Calculated properties

r2SCAN+rVV10 predicts that a 5-layer stack of BN in Ab Bc Ca Ac Ca stacking (site order: bottom to top, uppercase = anion) (remark: not checked against measurements) has a mean electrostatic potential at layer 5's atoms minus layer 4's (from the bottom) of -26.1 mV and an electron transfer upward from layer 4 to layer 5 of 0.17 ×10¹² cm⁻².

r2SCAN+rVV10 gives a 5-layer stack of WSe2 in AbA BcB CaC AbA BcB stacking (sites lettered from the bottom, anions in capitals) (remark: not checked against measurements) a mean electrostatic potential at layer 5's atoms minus layer 4's (from the bottom) of -54.7 mV and an electron transfer upward from layer 4 to layer 5 of 1.49 ×10¹² cm⁻².

r2SCAN+rVV10 predicts that a 5-layer stack of MoS2 in AbA BaB AbA BaB AbA stacking (sites lettered from the bottom, anions in capitals) (remark: not checked against measurements) has a mean electrostatic potential at layer 5's atoms minus layer 4's (from the bottom) of -7.5 mV and an electron transfer upward from layer 4 to layer 5 of 0.07 ×10¹² cm⁻².

r2SCAN+rVV10 gives a 6-layer stack of H-MoTe2 in AbA BcB AbA BcB AbA BcB stacking (site order: bottom to top, uppercase = anion) (remark: not checked against measurements) a mean electrostatic potential at layer 5's atoms minus layer 4's (from the bottom) of 47.9 mV, an electron transfer upward from layer 4 to layer 5 of -1.60 ×10¹² cm⁻², a mean electrostatic potential at layer 6's atoms minus layer 5's (from the bottom) of -55.1 mV and an electron transfer upward from layer 5 to layer 6 of 1.64 ×10¹² cm⁻².

r2SCAN+rVV10 predicts that a 5-layer stack of GaSe in AbbA CaaC AbbA CaaC AbbA stacking (site order: bottom to top, uppercase = anion) (remark: not checked against measurements) has a mean electrostatic potential at layer 5's atoms minus layer 4's (from the bottom) of -26.5 mV and an electron transfer upward from layer 4 to layer 5 of 0.76 ×10¹² cm⁻².

r2SCAN+rVV10 predicts that a 6-layer stack of InSe in AbbA BccB AbbA BccB AbbA BccB stacking (site order: bottom to top, uppercase = anion) (remark: not checked against measurements) has a mean electrostatic potential at layer 5's atoms minus layer 4's (from the bottom) of 1.7 mV, an electron transfer upward from layer 4 to layer 5 of -0.34 ×10¹² cm⁻², a mean electrostatic potential at layer 6's atoms minus layer 5's (from the bottom) of -16.2 mV and an electron transfer upward from layer 5 to layer 6 of 0.46 ×10¹² cm⁻².

r2SCAN+rVV10 gives WS$_2$ (5 layers, AbA BcB CaC AbA BcB stacking order) (site order: bottom to top, uppercase = anion) (remark: not checked against measurements) a mean electrostatic potential at layer 5's atoms minus layer 4's (from the bottom) of -60.6 mV and an electron transfer upward from layer 4 to layer 5 of 1.70 ×10¹² cm⁻².